Task: estimate the r2SCAN result for Zn3Sn2O7 (Cmc21) (at 600 K).
Answer: frequency at which the normalised accumulated lattice thermal conductivity reaches 50% 57 1/cm and frequency at which the normalised accumulated lattice thermal conductivity reaches 90% 190 1/cm